crystal	space group	theory	result
BaRh2Si9 (barium rhodium silicide)	C2/c, #15	Boltzmann equation in r2SCAN	share of the lattice thermal conductivity that is tunnelling between modes in r2SCAN at 300 K 3.42 %; ratio of the best direction's lattice thermal conductivity to the worst's at 300 K by the Boltzmann equation in r2SCAN 1.93; lattice thermal conductivity in its worst direction at 300 K by the Boltzmann equation in r2SCAN 3.73 W/(m K); mean width of the phonons, as a share of their frequency, in r2SCAN at 300 K 0.8 %; mean lattice thermal conductivity at 300 K by the Boltzmann equation in r2SCAN 5.76 W/(m K)
CuIn2AsS2	I-4m2, #119	Boltzmann equation in r2SCAN	share of the lattice thermal conductivity that is tunnelling between modes in r2SCAN at 300 K 1.47 %; mean width of the phonons, as a share of their frequency, in r2SCAN at 300 K 2.4 %
Ga2Si2O7	P21/c, #14	Boltzmann equation in r2SCAN	share of the lattice thermal conductivity that is tunnelling between modes in r2SCAN at 300 K 3.67 %; ratio of the best direction's lattice thermal conductivity to the worst's at 300 K by the Boltzmann equation in r2SCAN 1.33; lattice thermal conductivity in its worst direction at 300 K by the Boltzmann equation in r2SCAN 8.67 W/(m K); mean width of the phonons, as a share of their frequency, in r2SCAN at 300 K 1.5 %; mean lattice thermal conductivity at 300 K by the Boltzmann equation in r2SCAN 10.22 W/(m K)
SrCaCoN2 (strontium calcium cobalt nitride)	C2/m, #12	Boltzmann equation in r2SCAN	share of the lattice thermal conductivity that is tunnelling between modes in r2SCAN at 300 K 5.40 %; mean width of the phonons, as a share of their frequency, in r2SCAN at 300 K 2.5 %
Ca2OSe	Pmmn, #59	Boltzmann equation in r2SCAN	share of the lattice thermal conductivity that is tunnelling between modes in r2SCAN at 300 K 3.57 %; ratio of the best direction's lattice thermal conductivity to the worst's at 300 K by the Boltzmann equation in r2SCAN 2.01; lattice thermal conductivity in its worst direction at 300 K by the Boltzmann equation in r2SCAN 4.10 W/(m K); mean width of the phonons, as a share of their frequency, in r2SCAN at 300 K 1.5 %; mean lattice thermal conductivity at 300 K by the Boltzmann equation in r2SCAN 5.90 W/(m K)
Ba3Sn2O7	I4/mmm	Boltzmann equation in r2SCAN	share of the lattice thermal conductivity that is tunnelling between modes in r2SCAN at 300 K 5.46 %; ratio of the best direction's lattice thermal conductivity to the worst's at 300 K by the Boltzmann equation in r2SCAN 1.87; lattice thermal conductivity in its worst direction at 300 K by the Boltzmann equation in r2SCAN 3.34 W/(m K); mean width of the phonons, as a share of their frequency, in r2SCAN at 300 K 2.3 %; mean lattice thermal conductivity at 300 K by the Boltzmann equation in r2SCAN 5.28 W/(m K)
ZnPt3O6	Cmmm	Boltzmann equation in r2SCAN	share of the lattice thermal conductivity that is tunnelling between modes in r2SCAN at 300 K 1.01 %; ratio of the best direction's lattice thermal conductivity to the worst's at 300 K by the Boltzmann equation in r2SCAN 1.67; lattice thermal conductivity in its worst direction at 300 K by the Boltzmann equation in r2SCAN 16.53 W/(m K); mean width of the phonons, as a share of their frequency, in r2SCAN at 300 K 1.2 %; mean lattice thermal conductivity at 300 K by the Boltzmann equation in r2SCAN 21.98 W/(m K)